Simulation summary

Formula	System	Functional	Remark	Result
gas-phase reaction Hf(CH3O)3Cp + SiH(OSiH3)3 → HfH(CH3O)2Cp + Si(OCH3)(OSiH3)3	second reactant: a molecular model of a hydride; surface modeled: silica	r2SCAN-D4//ωB97X-D3(BJ)	not checked against measurements; DFT didn't confirm the whole path	relative enthalpy ΔH of the singlet TS in step 1 of 2 at 298 K (separated reactants as zero) -10.2 kJ/mol
Sn(NMe2)4 adsorbed on bare rutile TiO2(110)	intact molecule, surface coverage 0.87 nm^-2	RPBE-D3//r2SCAN+rVV10	not checked against measurements; depends on the slab's thickness; at best metastable, as a reacted form is lower in r2SCAN+rVV10	electronic adsorption energy ΔE_ads, exothermic negative -1.90 eV
H-covered Rh(100) at a coverage of 13.9 H atoms/nm², starting from the clean surface	reaction 1/2 H2(g) → H(surface), simulation cell with a 1.15 nm² cross-section parallel to the surface	rev-vdW-DF2//r2SCAN+rVV10	r2SCAN+rVV10 missed its lab check; r2SCAN+rVV10's magnetism here may be an artefact	mean energy of reaction for building up this coverage from zero -0.49 eV; average ΔE of reaction over the coverage range from 10.5 per nm² to the present coverage -0.46 eV
a free-standing (100) film of 6 cation layers cut from polar orthorhombic (Pca21) Hf0.5Zr0.5O2	polar axis c, Hf and Zr in alternate planes, 1×2 cell, bare, doped with 1 Ta for Hf and 1 N for O per 51 Å² cell, dopants in the second cation layer at the face with the lower vacuum level before doping	r2SCAN+rVV10	this method missed its lab check; the doped film is only metastable; the doped film is only metastable with the dopants in the middle	Ta segregation energy relative to the central layer of the film, negative for favorable segregation -0.153 eV per Ta
non-crystalline GeSe2	reaction Ge-Se + HBr → Ge-Br + H-Se of one molecule with one Ge-Se bond, local geometry of one site selected for a low transition state: Ge–Se 2.5 Å, Ge–Se–Ge 93°, 3 Se nearest neighbours at the attacked Ge, 2 Ge at the leaving Se	r2SCAN on r2SCAN+rVV10 geometries	barely checked against measurements; a learned potential made the glass; probably about 0.2 eV too low, to judge by coupled cluster on molecules	saddle-point energy (isolated molecule + pristine glass taken as zero) 0.47 eV; E_TS − E(lowest state of the molecule beside the bond) 0.62 eV
InAs (F-43m) with Zr on 3.12% of the In sites (5.6×10²⁰ cm⁻³)	periodic array of neutral dopants, at the undoped r2SCAN+rVV10 lattice, site symmetry 222, no spin-orbit coupling	r2SCAN meta-GGA	not checked against measurements; another form is close in energy, and other methods may prefer it; dopant states pin the Fermi level, so the carrier count is an estimate	total spin moment per impurity 0.93 Bohr magnetons; magnetic moment of the zirconium atom 0.50 Bohr magnetons; spin magnetic moment on the atoms coordinating Zr -0.04 Bohr magnetons
β-Si3N4(0001) with 6.0 NH2 and 6.0 NH per nm²	etch step (*N)2(*NH)Si(OCH3) + HF(g) + H2O(g) → (*N)2SiF(OCH3)···*NH2 + H2O(g) (HF adding across the Si-N back bond (to *NH), with H2O as the proton's relay), 1.50 nm² cell	HSE06-D3(BJ)//r2SCAN+rVV10 with a ωB97M-V cluster correction	not checked against measurements	combined adsorption energy E_ads of both molecules in the pre-reaction complex (negative if favourable) -1.33 eV
HfO2	primary knock-on oxygen atom, baddeleyite-type P2_1/c (a < b < c, β = 99°), 3-fold coordinated by Hf, 192 atoms, T = 0 K, PKA direction [1 -0.98 0.34], 17° from the direction toward a bonded neighbour, passing 0.6 Å from the Hf atom 2.0 Å ahead, one run at E_PKA = 42.8 eV	r2SCAN molecular dynamics	the pseudopotentials are a few % off in the closest collision	E_pot(t = 311.56 fs) − E_pot(perfect crystal) 16.72 eV; E_pot(t = 469.05 fs) − E_pot(perfect crystal) 14.27 eV; E_pot(t = 701.54 fs) − E_pot(perfect crystal) 10.46 eV
polar Pca2₁ HfO2 containing Nd on 6.25% of cation sites together with compensating O-site vacancies on 1.56% of O sites	Hf30Nd2O63 SQS (one configuration), (111) film strained biaxially by -2%, collective polarization reversal with role reversal of polar and spacer layers	DFT-LDA	not checked against measurements	barrier height for polarization switching 56.9 meV per formula unit; relative energy of the reversed state (initial state = 0, dopants not redistributed) 25.5 meV per formula unit; switched charge density along c divided by two (P_s) 54.2 μC/cm2
the reaction Ir(CO)3* → Ir(CO)2* + CO* on Ir(100)	-	rev-vdW-DF2	this method missed its lab check	forward barrier E_a,fwd, referenced to the adsorbed reactant 0.15 eV
Si(100)-(2×1), with one H on each dimer atom, after 6.8 exchanges per nm² of H for Cl	one impact of a neutral 25 eV Ar atom, incident along the normal, on a line that passes 1.95 Å from Cl 1.9 Å above the top and 1.23 Å from Si 2.5 Å below the top, slab at 0 K, at the moment of the greatest force on the projectile	r2SCAN meta-GGA	not checked against measurements; one trajectory, not a mean	relative potential energy (reference: substrate at rest, projectile far from the surface) 14.06 eV
Ge–Si bond cleavage in GeH2F-SiH3 (a cluster model of SiGe) by OH⁻ in aqueous solution	microsolvated by 3 extra waters, 1 mol/L etchant, associative route	ωB97M-V/SMD//B3LYP-D4	this method missed its lab check	E_el(reactant complex) − E_el(separated reactants) -24.2 kJ/mol; relative electronic energy of the first intermediate (adduct, separated reactants = 0) -78.1 kJ/mol; electronic energy of the second intermediate (bond cleaved, new group on the central atom) relative to the separated reactants 17.4 kJ/mol; electronic energy of the third intermediate relative to the separated reactants, with the bond broken and a new group on the center 12.9 kJ/mol; electronic energy of the 4th TS (H is transferred) minus the sum of the electronic energies of the isolated reactants 30.1 kJ/mol; electronic energy of the product complex relative to the isolated reactants -91.9 kJ/mol
Pt-doped Σ9 (221)[1-10] symmetric tilt grain boundary in bcc Mo	solute concentration at the boundary of 1 atom/0.89 nm²	DFT (PBEsol)	the same calculation in r2SCAN missed its lab check	solute segregation energy to the lowest-energy site from a substitutional site in bulk Mo (negative if bound) -1.64 eV
2H-MoTe2 (P63/mmc) with O on 6.25% of the Te sites (1.6×10²¹ cm⁻³)	bulk layered crystal, periodic array of neutral dopants, at the undoped r2SCAN+rVV10 lattice, no spin-orbit coupling	LAK on r2SCAN+rVV10 geometries	not checked against measurements	energy of the K conduction-band valley above the conduction-band minimum (undoped host) 0.172 eV; change on doping of the K conduction-band valley energy relative to E_C -0.265 eV; energy depth of the K valence valley under the valence band edge, undoped host 0.025 eV; Δ(E_VBM − E_K) of the valence valley at K on doping 0.321 eV
surface step Al(CH3)2Cl(ads) → Al(CH3)Cl(ads) + CH3(ads) on Al/Ni-terminated NiAl(110) with a preadsorbed CO coverage of 8.5 nm⁻²	0.94 nm² of surface per periodic cell	r2SCAN+rVV10//rev-vdW-DF2	the same calculation in rev-vdW-DF2 missed its lab check on clean surfaces' barriers; the barrier may be too high, as the path starts above the reactants' lowest state; it binds differently on the clean surface	ΔE_TS relative to the clean surface (gas-phase reference for both) 1.14 eV
reaction SiN(CH3)2* → N(CH3)2* + Si* on Ru/Si-terminated CsCl-type RuSi(110) precovered with 6.2 C per nm²	0.97 nm² of surface per periodic cell	rev-vdW-DF2	this method missed its lab check on clean surfaces' barriers; the surface itself rearranges; the layer rearranges into a higher form than its reference, and a lower one may exist; an adsorbed state may be short-lived; the saddle has no imaginary mode on a rigid slab; may include a further rebuilding of the surface; the barrier may be too low, as DFT didn't follow the whole path; the saddle is mainly another motion than the bond's breaking	forward barrier E_a,fwd, referenced to the adsorbed reactant 0.79 eV